Computed values

Compound; Case; Functional; Remark; Ground-state IAO charge of In [e]
atomistic model 2 of the all-amorphous SiO2-on-InGaZnO4 stack; "In atom (bonded to 5 O at 1.99 to 2.39 Å; 4.2 Å from the defect's centre; 1.2 Å into the amorphous InGaZnO4 from the interface) at N on O's site with added H (charge +6; 0.2 Å into the amorphous InGaZnO4 from the interface) in a stack"; HSE06; "one small model of the interface; includes a wider rearrangement of the stack; an unsure alignment"; 1.26